We ran WC on Ga6P5As (P3m1) (+6.75% shear strain between [0001] and [1-100]) and found that its calculated lowest direct bandgap is 0.870 eV.
We ran hybrid DFT (HSE06) on Pb2ZrTiO6 (lead zirconium titanium oxide) (Amm2, #38) and found that its calculated lowest direct bandgap is 3.928 eV.
When dolomite-type MgCdC2O6 (R-3) is calculated with HSE06@PBE, the calculated lowest direct bandgap is 6.119 eV.
When Na2TiWO6 (sodium titanium tungsten oxide) (R3, #146) is calculated with HSE03, the calculated lowest direct bandgap is 3.294 eV.